1. a-InGaZnO<sub>4</sub> (low density, 5.53 g/cc), Zn atom (neighbours O at 1.92, 1.96 and 2.15 Å; H at 1.61 Å; nearest metal Zn at 2.83 Å; 1.61 Å from the defect) at interstitial H (charge -1; as H on metal; nearest metals Zn at 1.6 Å, Zn at 1.7 Å, Zn at 2.9 Å, Zn at 3.1 Å and In at 3.3 Å): HSE06 ΔSCF on r²SCAN geometries (remark: not checked against measurements; a learned potential made the glass; usually not the lowest form at this charge; without the cell's charged background, about 0.2 eV higher per unit of positive charge) zinc 2p core-level binding energy minus its mean value in the film without defects -0.42 eV